Computed values

| formula | symmetry | functional | shear modulus [GPa] | Young's modulus [GPa] |
|---|---|---|---|---|
| BaMn2V2O8 | R-3 | r2SCAN+U | 39 | 99 |
| SrNb2Si4O14 | Pc | r²SCAN | 52 | 131 |
| NaPd3HgPb4 | P6/mmm | r²SCAN | 6 | 16 |
| Zr6TiN6H2 | R-3m | r²SCAN | 142 | 354 |
| La2GeS | I4_1/amd | r²SCAN | 41 | 101 |
| CsLaIn4I8 | P1 | r2SCAN+rVV10 | 6 | 16 |
| Os7Ga12Al12 | Pm-3 | r²SCAN | 55 | 148 |
| TaVIr2Si2 | P-4m2 | r²SCAN | 91 | 240 |
| Ca2Bi | I4/mmm | r2SCAN+rVV10 | 28 | 66 |
| MgGa6SiO12 | R-3 | r²SCAN | 89 | 235 |
| CaPt2B | P6_222 | r2SCAN+rVV10 | 47 | 127 |
| K2Na2Sr2Hg2BiSbAs2 | Pm | r²SCAN | 15 | 38 |
| Ca2Y3N4 | R-3m | r²SCAN | 33 | 87 |
| ScWMoB6 | Pbam | r²SCAN | 177 | 434 |
| SbTe3 | Im-3m | r2SCAN+rVV10 | 11 | 32 |
| Nb2Ni | I4/mcm | r²SCAN | 65 | 177 |